Computed values

PBE0-D3(BJ)//ωB97X-D3(BJ) gives ion-pair dissociation of gaseous MoO2Cl2(thf) by electron impact into MoOCl2(thf)⁺ and O⁻ (thf: tetrahydrofuran) (remark: not checked against measurements) a thermochemical threshold E_th(0 K) of 11.13 eV.
PBE0-D3(BJ)//ωB97X-D3(BJ) gives the gas-phase ion-pair formation e⁻ + CrO2H(NMe2) → Cr(O)H(NMe2)⁺ + O⁻ + e⁻ (remark: not checked against measurements; the double hybrid and the other functionals disagree) a thermochemical threshold E_th(0 K) of 11.61 eV.
B2GP-PLYP-D3(BJ)//ωB97X-D3(BJ) gives the gas-phase dissociative ionization e⁻ + Ti(C5Me5)H3 → TiH3⁺ (rearranged) + C5Me5 + 2 e⁻ (remark: not checked against measurements) a thermochemical threshold E_th(0 K) of 11.27 eV.
ωB97M-V//ωB97X-D3(BJ) predicts that the gas-phase dissociative electron attachment e⁻ + NbF5(SMe2) → NbF4(SMe2)⁻ (as loosely held pieces) + F (remark: not checked against measurements) has a thermochemical threshold E_th(0 K) of 4.16 eV.
PBE0-D3(BJ)//ωB97X-D3(BJ) gives the gas-phase dissociative ionization e⁻ + Ti(tBu)(OMe)3 → Ti(tBu)(OMe)2⁺ + OCH3 + 2 e⁻ (remark: not checked against measurements) a thermochemical threshold E_th(0 K) of 10.22 eV.
ωB97M-V//ωB97X-D3(BJ) gives the gas-phase dissociative ionization e⁻ + Pt(CO)2(py) → Pt(CO)(py)⁺ + CO + 2 e⁻ (py: pyridine) (remark: not checked against measurements; far from the other functionals) a thermochemical threshold E_th(0 K) of 7.80 eV.
ωB97M-V//ωB97X-D3(BJ) predicts that the gas-phase ion-pair formation e⁻ + TaCl4(NMe2) → TaCl4⁻ + NMe2⁺ (rearranged) + e⁻ (remark: not checked against measurements; a ground state's spin is unsure) has a thermochemical threshold E_th(0 K) of 6.98 eV.
ωB97M-V//ωB97X-D3(BJ) predicts that the gas-phase dissociative ionization e⁻ + Sc(NH2)(OEt)2 → Sc(OEt)2 + NH2⁺ + 2 e⁻ (remark: not checked against measurements) has a thermochemical threshold E_th(0 K) of 15.37 eV.